DD-PBE0 run on H_i in amorphous In2O3, simulation cell of 180 atoms, sample ID 4, Fermi level at the conduction band bottom, energies vs. ½H2 (remark: a learned potential made the glass; not checked against measurements) finished: formation energy of the most favorable site in the +1 charge state = -1.46 eV, lowest formation energy over sites at charge -1, considering only hydride configurations at -1 = 0.34 eV
DD-PBE0 run on V_O in amorphous In-Ga-Zn-O (In:Ga:Zn = 1:4:1 at. ratio), simulation cell of 174 atoms, sample ID 7, Fermi level at the conduction band bottom, energies vs. ½O2 (remark: a learned potential made the glass; not checked against measurements) finished: formation energy of the most favorable site in the +2 charge state = 3.97 eV, formation energy of the most favorable site in the 0 charge state = 2.95 eV
DD-PBE0 run on hydrogen interstitial (H_i) in amorphous Ga-Zn oxide with Ga:Zn = 1:5, simulation cell of 150 atoms, sample ID 5, Fermi level at the conduction band bottom, energies vs. ½H2 (remark: a learned potential made the glass; not checked against measurements; includes a lasting rearrangement of the glass) finished: energy of formation at the most favourable site as a hydroxyl group with two neighbouring trapped electrons (charge -1) = -0.38 eV
HSE06 (relaxed in HSE06) run on oxygen vacancy in amorphous mixed In–Ga oxide, metal ratio In:Ga = 1:5, simulation cell of 180 atoms, sample ID 2, Fermi level at the conduction band bottom, energies vs. ½O2 (remark: a learned potential made the glass; not checked against measurements) finished: formation energy of the most favorable site in the +2 charge state = 3.06 eV, formation energy of the most favorable site in the 0 charge state = 2.81 eV
HISS run on an O vacancy in amorphous Ga2O3, 180-atom sample no. 4, Fermi level at the conduction band minimum, against ½O2 (remark: a learned potential made the glass; not checked against measurements) finished: formation energy of the most favorable site in the 0 charge state = 3.24 eV
HSE06 run on hydrogen interstitial (H_i) in amorphous Ga-Zn oxide with Ga:Zn = 5:1, simulation cell of 174 atoms, sample ID 7, Fermi level at the conduction band bottom, energies vs. ½H2 (remark: a learned potential made the glass; not checked against measurements; includes a lasting rearrangement of the glass) finished: energy of formation at the most favourable site as a hydroxyl group with two neighbouring trapped electrons (charge -1) = 0.08 eV
HSE06 (relaxed in HSE06) run on interstitial H in amorphous Ga-Zn oxide (Ga:Zn = 2:1), 168-atom sample no. 1, Fermi level at the conduction band minimum, against ½H2 (remark: a learned potential made the glass; not checked against measurements; includes a lasting rearrangement of the glass) finished: energy of formation at the most favourable site as a hydroxyl group with two neighbouring trapped electrons (charge -1) = -0.08 eV
HSE06 run on hydrogen interstitial (H_i) in amorphous In-Zn oxide with In:Zn = 1:5, simulation cell of 150 atoms, sample ID 2, Fermi level at the conduction band bottom, energies vs. ½H2 (remark: a learned potential made the glass; not checked against measurements) finished: formation energy of the most favorable site in the +1 charge state = -1.29 eV, lowest formation energy over sites at charge -1, considering only hydride configurations at -1 = 1.18 eV, energy of formation at the most favourable site as a hydroxyl group with two neighbouring trapped electrons (charge -1) = 1.12 eV
HSE06 run on H at an interstitial site in low-density amorphous InGaZnO4, ρ = 5.24 g cm⁻³, simulation cell of 168 atoms, sample ID 7, Fermi level at the conduction band bottom, energies vs. ½H2 (remark: a learned potential made the glass; not checked against measurements; includes a lasting rearrangement of the glass) finished: energy of formation at the most favourable site as a hydroxyl group with two neighbouring trapped electrons (charge -1) = -0.87 eV
HSE06 (relaxed in HSE06) run on V_O in amorphous In-Ga-Zn-O (In:Ga:Zn = 10:1:1 at. ratio), simulation cell of 177 atoms, sample ID 4, Fermi level at the conduction band bottom, energies vs. ½O2 (remark: a learned potential made the glass; not checked against measurements) finished: formation energy of the most favorable site in the +2 charge state = 1.15 eV, formation energy of the most favorable site in the 0 charge state = 2.32 eV
r2SCAN run on interstitial H in amorphous In-Ga-Zn oxide (In:Ga:Zn = 5:1:6), 162-atom sample no. 5, Fermi level at the conduction band minimum, against ½H2 (remark: a learned potential made the glass; not checked against measurements) finished: formation energy of the most favorable site in the +1 charge state = -1.27 eV, lowest formation energy over sites at charge -1, considering only hydride configurations at -1 = 0.73 eV
HSE06 (relaxed in HSE06) run on hydrogen interstitial (H_i) in amorphous In-Ga oxide with In:Ga = 3:1, simulation cell of 180 atoms, sample ID 1, Fermi level at the conduction band bottom, energies vs. ½H2 (remark: a learned potential made the glass; not checked against measurements) finished: formation energy of the most favorable site in the +1 charge state = -1.29 eV, lowest formation energy over sites at charge -1, considering only hydride configurations at -1 = 0.74 eV
DD-PBE0 run on oxygen vacancy in amorphous mixed In–Ga oxide, metal ratio In:Ga = 1:2, simulation cell of 180 atoms, sample ID 6, Fermi level at the conduction band bottom, energies vs. ½O2 (remark: a learned potential made the glass; not checked against measurements) finished: formation energy of the most favorable site in the +2 charge state = 3.52 eV, formation energy of the most favorable site in the 0 charge state = 2.68 eV
DD-PBE0 run on H interstitial in 2:1:3 (In:Ga:Zn) amorphous In-Ga-Zn oxide, simulation cell of 162 atoms, sample ID 7, Fermi level at the conduction band bottom, energies vs. ½H2 (remark: a learned potential made the glass; not checked against measurements; includes a lasting rearrangement of the glass) finished: energy of formation at the most favourable site as a hydroxyl group with two neighbouring trapped electrons (charge -1) = -1.00 eV
HSE06 run on H interstitial in 2:2:1 (In:Ga:Zn) amorphous In-Ga-Zn oxide, simulation cell of 168 atoms, sample ID 6, Fermi level at the conduction band bottom, energies vs. ½H2 (remark: a learned potential made the glass; not checked against measurements; includes a lasting rearrangement of the glass) finished: energy of formation at the most favourable site as a hydroxyl group with two neighbouring trapped electrons (charge -1) = 0.02 eV
HSE06 (relaxed in HSE06) run on H interstitial in 1:1:2 (In:Ga:Zn) amorphous In-Ga-Zn oxide, simulation cell of 162 atoms, sample ID 7, Fermi level at the conduction band bottom, energies vs. ½H2 (remark: a learned potential made the glass; not checked against measurements; includes a lasting rearrangement of the glass) finished: energy of formation at the most favourable site as a hydroxyl group with two neighbouring trapped electrons (charge -1) = 0.03 eV
HSE06 run on V_O in amorphous In-Ga-Zn-O (In:Ga:Zn = 5:1:3 at. ratio), averaged over samples, Fermi level at E_C, chemical potential from ½O2 (remark: a learned potential made the glass; not checked against measurements) finished: formation energy of the most favorable site in the +2 charge state = 1.42 eV, formation energy of the most favorable site in the 0 charge state = 2.41 eV
HSE06 (relaxed in HSE06) run on H interstitial in 4:2:3 (In:Ga:Zn) amorphous In-Ga-Zn oxide, simulation cell of 168 atoms, sample ID 6, Fermi level at the conduction band bottom, energies vs. ½H2 (remark: a learned potential made the glass; not checked against measurements) finished: formation energy of the most favorable site in the +1 charge state = -1.05 eV, lowest formation energy over sites at charge -1, considering only hydride configurations at -1 = 0.68 eV
HSE06 run on interstitial H in amorphous In-Ga oxide (In:Ga = 2:1), 180-atom sample no. 3, Fermi level at the conduction band minimum, against ½H2 (remark: a learned potential made the glass; not checked against measurements; includes a lasting rearrangement of the glass) finished: energy of formation at the most favourable site as a hydroxyl group with two neighbouring trapped electrons (charge -1) = 0.25 eV
DD-PBE0 run on H interstitial in 3:2:1 (In:Ga:Zn) amorphous In-Ga-Zn oxide, simulation cell of 174 atoms, sample ID 7, Fermi level at the conduction band bottom, energies vs. ½H2 (remark: a learned potential made the glass; not checked against measurements) finished: formation energy of the most favorable site in the +1 charge state = -0.88 eV, lowest formation energy over sites at charge -1, considering only hydride configurations at -1 = 0.61 eV, energy of formation at the most favourable site as a hydroxyl group with two neighbouring trapped electrons (charge -1) = -0.32 eV
DD-PBE0 run on V_O in amorphous In-Ga-Zn-O (In:Ga:Zn = 2:3:1 at. ratio), simulation cell of 174 atoms, sample ID 8, Fermi level at the conduction band bottom, energies vs. ½O2 (remark: a learned potential made the glass; not checked against measurements) finished: formation energy of the most favorable site in the 0 charge state = 2.36 eV
HSE06 (relaxed in HSE06) run on hydrogen interstitial (H_i) in amorphous Ga-Zn oxide with Ga:Zn = 1:2, simulation cell of 156 atoms, sample ID 7, Fermi level at the conduction band bottom, energies vs. ½H2 (remark: a learned potential made the glass; not checked against measurements) finished: formation energy of the most favorable site in the +1 charge state = -0.90 eV, lowest formation energy over sites at charge -1, considering only hydride configurations at -1 = 0.05 eV
HSE06 run on hydrogen interstitial (H_i) in amorphous In-Zn oxide with In:Zn = 1:2, simulation cell of 156 atoms, sample ID 4, Fermi level at the conduction band bottom, energies vs. ½H2 (remark: a learned potential made the glass; not checked against measurements; includes a lasting rearrangement of the glass) finished: energy of formation at the most favourable site as a hydroxyl group with two neighbouring trapped electrons (charge -1) = 0.36 eV
r2SCAN run on hydrogen interstitial (H_i) in amorphous In-Zn oxide with In:Zn = 5:1, simulation cell of 174 atoms, sample ID 6, Fermi level at the conduction band bottom, energies vs. ½H2 (remark: a learned potential made the glass; not checked against measurements; the trap may ionise in a larger cell; includes a lasting rearrangement of the glass) finished: energy of formation at the most favourable site as a hydroxyl group with two neighbouring trapped electrons (charge -1) = 0.87 eV
DD-PBE0 run on an O vacancy in amorphous In-Ga-Zn oxide (In:Ga:Zn = 1:3:2), 168-atom sample no. 5, Fermi level at the conduction band minimum, against ½O2 (remark: a learned potential made the glass; not checked against measurements) finished: formation energy of the most favorable site in the +2 charge state = 3.86 eV, formation energy of the most favorable site in the 0 charge state = 2.70 eV
r2SCAN run on H interstitial in 1:3:6 (In:Ga:Zn) amorphous In-Ga-Zn oxide, simulation cell of 154 atoms, sample ID 4, Fermi level at the conduction band bottom, energies vs. ½H2 (remark: a learned potential made the glass; not checked against measurements; the trap may ionise in a larger cell; includes a lasting rearrangement of the glass) finished: energy of formation at the most favourable site as a hydroxyl group with two neighbouring trapped electrons (charge -1) = -0.61 eV
HSE06 run on H interstitial in 3:1:2 (In:Ga:Zn) amorphous In-Ga-Zn oxide, simulation cell of 168 atoms, sample ID 5, Fermi level at the conduction band bottom, energies vs. ½H2 (remark: a learned potential made the glass; not checked against measurements) finished: formation energy of the most favorable site in the +1 charge state = -1.11 eV, lowest formation energy over sites at charge -1, considering only hydride configurations at -1 = 0.95 eV
DD-PBE0 run on oxygen vacancy in amorphous mixed In–Zn oxide, metal ratio In:Zn = 2:1, simulation cell of 168 atoms, sample ID 6, Fermi level at the conduction band bottom, energies vs. ½O2 (remark: a learned potential made the glass; not checked against measurements) finished: formation energy of the most favorable site in the +2 charge state = 2.16 eV, formation energy of the most favorable site in the 0 charge state = 2.30 eV
HISS run on interstitial H in amorphous In-Ga-Zn oxide (In:Ga:Zn = 2:1:2), 161-atom sample no. 3, Fermi level at the conduction band minimum, against ½H2 (remark: a learned potential made the glass; not checked against measurements) finished: formation energy of the most favorable site in the +1 charge state = -0.83 eV, lowest formation energy over sites at charge -1, considering only hydride configurations at -1 = 0.55 eV, energy of formation at the most favourable site as a hydroxyl group with two neighbouring trapped electrons (charge -1) = 0.11 eV
r2SCAN run on H interstitial in 1:2:1 (In:Ga:Zn) amorphous In-Ga-Zn oxide, simulation cell of 171 atoms, sample ID 2, Fermi level at the conduction band bottom, energies vs. ½H2 (remark: a learned potential made the glass; not checked against measurements; includes a lasting rearrangement of the glass) finished: energy of formation at the most favourable site as a hydroxyl group with two neighbouring trapped electrons (charge -1) = 0.15 eV
HISS run on V_O in amorphous In-Ga-Zn-O (In:Ga:Zn = 3:1:1 at. ratio), averaged over samples, Fermi level at E_C, chemical potential from ½O2 (remark: a learned potential made the glass; not checked against measurements) finished: formation energy of the most favorable site in the +2 charge state = 2.48 eV, formation energy of the most favorable site in the 0 charge state = 2.80 eV
r2SCAN run on oxygen vacancy in amorphous mixed Ga–Zn oxide, metal ratio Ga:Zn = 1:1, simulation cell of 162 atoms, sample ID 4, Fermi level at the conduction band bottom, energies vs. ½O2 (remark: a learned potential made the glass; not checked against measurements; corrected for the glass's own relaxation) finished: formation energy of the most favorable site in the +2 charge state = 2.73 eV, formation energy of the most favorable site in the 0 charge state = 2.96 eV